First-principles data

crystal; space group; case; functional; work function [eV]; experiment
(100)-oriented B1 scandium antimonide surface; -; -; DFT-r2SCAN; 4.28; -
(201)-oriented CaPd3P2 surface; C2/m; -; DFT-r2SCAN; 3.55; -
(11-21)-oriented SmCo4Cu surface; P-6m2; -; DFT-r2SCAN; 3.81; -
(001)-oriented Ti4Cr2Ge5 surface; Ibam; spin-unpolarized; DFT-PBEsol; 4.22; -
Ti2MnCu; Fm-3m; (331) surface, no spin; DFT-r2SCAN; 3.98; -
NbSe4; P4/mcc; (210) surface; DFT-r2SCAN; 4.64; -
(10-12)-oriented ZrTi2 surface; P6/mmm; -; DFT-r2SCAN; 3.66; -
(0001)-oriented W3Mn20C6 surface; R-3m; -; DFT-r2SCAN; 4.33; -
(001)-oriented HfVSi surface; P4/nmm; -; DFT-r2SCAN; 2.94; -
(0001)-oriented Cr5Ga surface; P-3m1; -; DFT-r2SCAN; 4.31; -
Hf3CuSi3; C2/m; (113) surface; DFT-r2SCAN; 4.38; -
Th3GeSi; Cmmm; (120) surface; DFT-r2SCAN; 3.35; -
(110)-oriented Nb3Al2 surface; I4/mmm; -; DFT-r2SCAN; 4.75; -
TaB; Cmcm; (130) surface; DFT-r2SCAN; 4.67; TaB (Cmcm): work function 2.89 eV
(001)-oriented MnNi3Ga surface; C2/c; -; DFT-r2SCAN; 4.77; -
Li2Ta3N5; C2/m; (102) surface; DFT-r2SCAN; 2.97; -
(130)-oriented BiSc6S4 surface; Cmcm; -; DFT-r2SCAN; 3.10; -
AcBiSe; I4/mmm; (001) surface; r2SCAN+rVV10; 4.49; -
(010)-oriented FeB-type thorium monosilicide surface; -; -; DFT-r2SCAN; 2.90; -
(20-21)-oriented Re2C surface; P63/mmc; -; DFT-r2SCAN; 5.06; -
(10-10)-oriented Th2NiP2 surface; P63/mmc; spin-unpolarized; DFT-r2SCAN; 3.49; -
(112)-oriented Fe3Co4Ga surface; P4/mmm; -; DFT-r2SCAN; 4.82; -
(10-11)-oriented TiMn2 surface; P63/mmc; -; DFT-r2SCAN; 3.60; -
ThMoC2; Pnma; (102) surface; DFT-r2SCAN; 2.84; -
(110)-oriented LaPdAl3 surface; I4mm; -; DFT-r2SCAN; 3.82; -
(110)-oriented D03 Fe3Ga surface; Fm-3m; -; DFT-PBEsol; 4.84; -
(110)-oriented MnFe4 surface; Fmmm; -; DFT-r2SCAN; 4.02; -
Co2AlGe; Fm-3m; (211) surface; DFT-r2SCAN; 4.48; -
(210)-oriented CsCl-type MnZn surface; -; -; DFT-r2SCAN; 4.20; -
La3Pd4Zn4; Immm; (121) surface; DFT-r2SCAN; 3.50; -
(310)-oriented bcc iron surface; Im-3m; -; DFT-r2SCAN; 4.00; Fe (Im-3m): work function 4.7 eV (approximate value, photoelectric)
(001)-oriented Ta2V2C3 surface; C2/m; -; DFT-r2SCAN; 3.77; -